1. Mn substituting for Ni at the Σ5 (310)[001] symmetric tilt grain boundary in fluorite NiSi2, substituting for Ni 1.9 Å from the boundary plane, one solute atom per 0.92 nm²: r2SCAN (remark: not checked against measurements) segregation energy from a substitutional site in bulk NiSi2 (negative if bound) 0.64 eV
2. Al substituting for Si at the coincidence interface of Si-terminated NiSi2(111) with N-terminated TiN(111), substituting for Si 1.3 Å from the interface plane, one solute atom per 0.88 nm², matched at 7:12 surface cells, rotated by 10.9°, TiN strained by -2.8% and -2.8%: r2SCAN (remark: not checked against measurements; an idealized interface, with no sites tried inside the TiN) segregation energy from a substitutional site in bulk NiSi2 (negative if bound) 0.28 eV